First-principles data

| compound | case | method | remark | quadrupole coupling C_Q of ⁷¹Ga [MHz] |
|---|---|---|---|---|
| amorphous mixed oxide of indium, gallium and zinc in the atomic proportions 1:3:2 | Ga atom (bonded to 5 O; 2.02 Å from the defect) at an O vacancy (charge +2; the missing O was bonded to 2 Ga and 1 Zn; nearest metals Ga at 2.0 Å, Zn at 2.2 Å, Ga at 2.2 Å, Ga at 2.9 Å and Ga at 2.9 Å) | HSE06 on r2SCAN geometries | such values missed their lab check; a learned potential made the glass | -16.5 |